First-principles data

When ScZnAl2 (space group P4/mmm) is calculated with r2SCAN meta-GGA, the principal EFG component Vzz at the Sc site is 0.14 ×10²¹ V/m², the Sc quadrupolar asymmetry parameter ηQ is 0.00, the absolute value of the nuclear quadrupole coupling constant of scandium is 0.733 MHz, the highest zero-field quadrupole resonance frequency of the Sc nuclei is 0.157 MHz, the principal EFG component Vzz at the Zn site is 2.37 ×10²¹ V/m² and the Zn quadrupolar asymmetry parameter ηQ is 0.00.
We ran r2SCAN meta-GGA on Gd3Si2O6Cl5 (space group C2/m) and found that its principal EFG component Vzz at the Si site is 3.84 ×10²¹ V/m² and its Si quadrupolar asymmetry parameter ηQ is 0.62.
When NaAlSi (space group P4/nmm) is calculated with r2SCAN meta-GGA, the principal EFG component Vzz at the Na site is -0.12 ×10²¹ V/m², the Na quadrupolar asymmetry parameter ηQ is 0.00, the absolute value of the nuclear quadrupole coupling constant of sodium is 0.312 MHz, the highest zero-field quadrupole resonance frequency of the Na nuclei is 0.156 MHz, the principal EFG component Vzz at the Al site is -0.31 ×10²¹ V/m² and the Al quadrupolar asymmetry parameter ηQ is 0.00.
We ran r²SCAN+rVV10 on Rb2LiYCl6 (space group P2_1/c) and found that its principal EFG component Vzz at the Rb site is 1.62 ×10²¹ V/m², its Rb quadrupolar asymmetry parameter ηQ is 0.48, its absolute value of the nuclear quadrupole coupling constant of rubidium is 5.22 MHz, its highest zero-field quadrupole resonance frequency of the Rb nuclei is 2.71 MHz, its principal EFG component Vzz at the Li site is 0.007 ×10²¹ V/m² and its Li quadrupolar asymmetry parameter ηQ is 0.20.
When Y4TiO4Se4 (space group C2/m) is calculated with r2SCAN meta-GGA, the principal EFG component Vzz at the Ti site is -11.9 ×10²¹ V/m², the Ti quadrupolar asymmetry parameter ηQ is 0.11, the absolute value of the nuclear quadrupole coupling constant of titanium is 71.0 MHz and the highest zero-field quadrupole resonance frequency of the Ti nuclei is 15.2 MHz.
We ran r²SCAN+U on SrLaCrSnO6 (space group Pc) and found that its principal EFG component Vzz at the Sn site is 0.85 ×10²¹ V/m² and its Sn quadrupolar asymmetry parameter ηQ is 0.50.
When La2AgSi2 (space group P4/mbm) is calculated with r2SCAN meta-GGA, the principal EFG component Vzz at the La site is 12.4 ×10²¹ V/m², the La quadrupolar asymmetry parameter ηQ is 0.16, the absolute value of the nuclear quadrupole coupling constant of lanthanum is 61.6 MHz, the highest zero-field quadrupole resonance frequency of the La nuclei is 13.2 MHz, the principal EFG component Vzz at the Ag site is 4.63 ×10²¹ V/m² and the Ag quadrupolar asymmetry parameter ηQ is 0.00.
When WMnRh2 (space group P4/mmm) is calculated with r2SCAN meta-GGA, the principal EFG component Vzz at the W site is -0.11 ×10²¹ V/m², the W quadrupolar asymmetry parameter ηQ is 0.00, the principal EFG component Vzz at the Mn site is 0.75 ×10²¹ V/m², the Mn quadrupolar asymmetry parameter ηQ is 0.00, the absolute value of the nuclear quadrupole coupling constant of manganese is 6.02 MHz and the highest zero-field quadrupole resonance frequency of the Mn nuclei is 1.81 MHz.
We ran r2SCAN meta-GGA on Zr6Al2P (space group P-62m) and found that its principal EFG component Vzz at the Al site is 2.75 ×10²¹ V/m², its Al quadrupolar asymmetry parameter ηQ is 0.00, its absolute value of the nuclear quadrupole coupling constant of aluminum is 9.74 MHz, its highest zero-field quadrupole resonance frequency of the Al nuclei is 2.92 MHz, its principal EFG component Vzz at the P site is -2.31 ×10²¹ V/m² and its P quadrupolar asymmetry parameter ηQ is 0.00.
We ran r²SCAN+rVV10 on C13H21Cl2FN2Pd (space group P-1) and found that its principal EFG component Vzz at the F site is 7.57 ×10²¹ V/m² and its F quadrupolar asymmetry parameter ηQ is 0.13.
We ran r2SCAN meta-GGA on LiAsF6·H2O (space group Imma) and found that its principal EFG component Vzz at the O site is -14.5 ×10²¹ V/m², its O quadrupolar asymmetry parameter ηQ is 0.80, its absolute value of the nuclear quadrupole coupling constant of oxygen is 8.97 MHz and its highest zero-field quadrupole resonance frequency of the O nuclei is 2.45 MHz.
We ran r2SCAN meta-GGA on K3Zn(NO3)Cl4 (space group Pnma) and found that its principal EFG component Vzz at the Zn site is 0.98 ×10²¹ V/m², its Zn quadrupolar asymmetry parameter ηQ is 0.09, its absolute value of the nuclear quadrupole coupling constant of zinc is 2.90 MHz, its highest zero-field quadrupole resonance frequency of the Zn nuclei is 0.869 MHz, its principal EFG component Vzz at the N site is -0.12 ×10²¹ V/m² and its N quadrupolar asymmetry parameter ηQ is 0.17.
We ran r²SCAN+rVV10 on Pa2Se4Cl (space group Ima2) and found that its principal EFG component Vzz at the Cl site is -8.16 ×10²¹ V/m², its Cl quadrupolar asymmetry parameter ηQ is 0.12, its absolute value of the nuclear quadrupole coupling constant of chlorine is 16.1 MHz and its highest zero-field quadrupole resonance frequency of the Cl nuclei is 8.08 MHz.
When Ca10(AsO4)6Se (space group P-3) is calculated with r2SCAN meta-GGA, the principal EFG component Vzz at the As site is -2.59 ×10²¹ V/m², the As quadrupolar asymmetry parameter ηQ is 0.24, the absolute value of the nuclear quadrupole coupling constant of arsenic is 19.5 MHz, the highest zero-field quadrupole resonance frequency of the As nuclei is 9.83 MHz, the principal EFG component Vzz at the Se site is 6.82 ×10²¹ V/m² and the Se quadrupolar asymmetry parameter ηQ is 0.00.
We ran r2SCAN meta-GGA on Au2InGe (space group R-3m) and found that its principal EFG component Vzz at the In site is 0.21 ×10²¹ V/m², its In quadrupolar asymmetry parameter ηQ is 0.00, its absolute value of the nuclear quadrupole coupling constant of indium is 3.99 MHz, its highest zero-field quadrupole resonance frequency of the In nuclei is 0.665 MHz, its principal EFG component Vzz at the Ge site is 4.03 ×10²¹ V/m² and its Ge quadrupolar asymmetry parameter ηQ is 0.00.
When BaMg2GeSi (space group I4mm) is calculated with r2SCAN meta-GGA, the principal EFG component Vzz at the Si site is 4.31 ×10²¹ V/m² and the Si quadrupolar asymmetry parameter ηQ is 0.00.